Computed values

According to rMS-RPBEl, the (100) surface plane of TiPtNiZn in I-4m2, No. 119 (d_slab = 3.8 Å) (remark: doubtful: it includes the strain energy of another functional's geometry) has a specific surface energy of 2.0 J/m².
According to HSE, the (100) surface plane of In3Ga2Sn2 in C2/m, No. 12 (d_slab = 10.2 Å) has a calculated E_g of 0.0 eV.
According to DFT-LDA, the (010) surface of Cs2Al2P2S in C2/m (7.9 Å film) has an E_vac − E_CBM of 2.5 eV.
According to r²SCAN+rVV10, MnFe2Ni5 in C2/m has an average DOS within approximately ±0.4 eV of the Fermi level of 0.571 states/eV per atom, a spin polarisation in the vicinity of the Fermi level of -47.22 % and a largest local spin magnetic moment μ_spin of 3.660 Bohr magnetons.
According to r²SCAN+SOC, the (11-20) surface of Zr2S in P-3m1 (14.1 Å film) has an average DOS within approximately ±0.2 eV of the Fermi level of 0.598 states/eV per atom.
According to HSE, ordered W0.2Mo0.8Ge2 in Fmmm, No. 69 has an average DOS within approximately ±0.4 eV of the Fermi level of 0.118 states/eV per atom.
According to GGA-PBEsol, a neutral Sn interstitial in Hf4SnC2As in P-6m2 (32-atom cell, from the pure elements) has a formation enthalpy of 5.7 eV.
According to HSE, the V_O (q = 0) defect (site 3 of 4) in MgZrNb2O8 in P2, No. 3 (periodic cell with 48 atoms) has a calculated max. energy gap near E_F of 3.226 eV, a calculated HOMO-LUMO gap of 1.358 eV and a largest local spin magnetic moment μ_spin of 0.495 Bohr magnetons.
At the r²SCAN level, a (100) film of MnNi4Ge (about 11 Å thick (on the ordered crystal's own axes)) shows an average DOS within approximately ±0.2 eV of the Fermi level of 0.683 states/eV per atom, a spin polarisation in the vicinity of the Fermi level of -34.39 % and a largest local spin magnetic moment μ_spin of 3.558 Bohr magnetons.
At the BLYP level, the (010) surface of Ti2VSi3 in Amm2 (9.3 Å film) (remark: doubtful: it includes the strain energy of another functional's geometry) shows a specific surface energy of 1.5 J/m².
According to r²SCAN, Hf2ScNb5C8 in Cmmm, No. 65 (distant pair) has an average DOS within approximately ±0.4 eV of the Fermi level of 0.281 states/eV per atom and a pairwise interaction energy ΔE_int (positive = repulsive) of 0.061 eV.
According to GGA-PBEsol, the Zn_Cu defect (site 2 of 2) in SrCu in P63/mmc, No. 194 (1-in-16 replacement) (remark: doubtful) has an average DOS within approximately ±0.4 eV of the Fermi level of 0.628 states/eV per atom.
According to r²SCAN, a neutral Hf vacancy in HfZr3NbN5 in I4mm (50-atom cell) (remark: doubtful: the cells may differ in a second way, such as a distortion that only some of them made, so their differences needn't come from the stated change) has an average displacement of first-nearest-neighbor atoms away from the defect site of 0.092 Å and a greatest distance moved by any host atom of 0.161 Å.
At the MACE-MPA-0 (machine-learned potential) level, the C_i (q = 0) defect in Ti3GeN in Cmcm, No. 63 (30-atom supercell, referenced to the pure elements) shows a formation enthalpy of 1.3 eV.
According to WC, the (110) surface plane of MnFe3PtNi3 in P4mm, No. 99 (d_slab = 3.7 Å) (remark: doubtful: it includes the strain energy of another functional's geometry) has a specific surface energy of 2.6 J/m².
At the GGA-PBEsol level, the (110) surface plane of RbKNaSb in F-43m, No. 216 (d_slab = 8.6 Å) shows an ionization energy of 2.3 eV.
According to optPBE-vdW, the (100) surface plane of AgSbS2 in Pnma, No. 62 (d_slab = 9.3 Å) has an E_vac − E_CBM of 4.8 eV.
At the r²SCAN level, the V_Sc (q = 0) defect (5-fold site) in Sc5Se4 in I4/m, No. 87 (27-atom host supercell, Sc-rich regime) shows a formation enthalpy of 0.7 eV.
At the r²SCAN+SOC level, ordered Zr1.75Ti0.25Co in Imma, No. 74 (distant pair) (remark: doubtful: it includes the strain energy of another functional's geometry) shows a pairwise interaction energy ΔE_int (positive = repulsive) of 0.044 eV.
According to HISS, the (11-20) surface plane of NiF3 in R-3, No. 148 (d_slab = 12.0 Å) has an ionization energy of 11.1 eV.
According to PBEsol+SOC, SiS2 in P21/c, No. 14 has a calculated max. energy gap near E_F of 2.949 eV and a calculated HOMO-LUMO gap of 2.949 eV.
At the r²SCAN level, Zr3TeSe2 in R32, No. 155 shows a Debye temperature Θ_D from the average sound velocity of 368.3 K.
At the HSE level, RbSrCl2Br in P4/mbm shows a unit-cell edge length a of 7.727 Å, a lattice constant c of 6.039 Å, a volumetric mass density of 2.983 g/cc, an avg. NN distance r_NN of 3.033 Å and a minimum interatomic distance of 2.866 Å.
According to SevenNet-l3i5+D3(BJ) (machine-learned potential), ordered Ta0.5Nb0.5P in Pc, No. 7 has a formation energy per atom of -1.1 eV atom⁻¹.
At the TM level, the Zn_Pt defect in Hf2V3Pt in R-3m, No. 166 (1-in-4 replacement) (remark: doubtful: it includes the strain energy of another functional's geometry) shows a ΔE_sub of 2.3 eV.
At the HSE level, the (010) surface plane of SrCuInSe3 in P21/m, No. 11 (d_slab = 8.1 Å) shows a specific surface energy of 0.3 J/m².
According to GGA-PBEsol, the (110) surface plane of TiCo2Al3 in P4/mmm, No. 123 (d_slab = 7.9 Å) has an average DOS within approximately ±0.2 eV of the Fermi level of 0.758 states/eV per atom, a spin polarisation in the vicinity of the Fermi level of -1.86 % and a largest local spin magnetic moment μ_spin of 0.422 Bohr magnetons.
At the MACE-MPA-0 (machine-learned potential) level, the (100) surface plane of Ti3In in I4/mmm, No. 139 (d_slab = 8.0 Å) shows a specific surface energy of 1.6 J/m².
At the mBJ level, zinc-blende SnC in F-43m shows a calculated max. energy gap near E_F of 1.252 eV and a calculated HOMO-LUMO gap of 1.252 eV.
According to HSE, a neutral Ba vacancy (3-fold site) in Ba2SrAg in R3m (28-atom cell, from the pure elements) (remark: doubtful: it includes the strain energy of another functional's geometry) has a formation enthalpy of 0.7 eV.
At the BEEF-vdW level, the V_Pt (q = 0) defect in FePtPd2 in P4/mmm, No. 123 (32-atom supercell, referenced to the pure elements) (remark: doubtful: it includes the strain energy of another functional's geometry) shows a formation enthalpy of 1.1 eV.
According to SOGGA, BaCoSi in P4/nmm, No. 129 has an average DOS within approximately ±0.4 eV of the Fermi level of 0.730 states/eV per atom, a spin polarisation in the vicinity of the Fermi level of -1.47 % and a largest local spin magnetic moment μ_spin of 0.018 Bohr magnetons.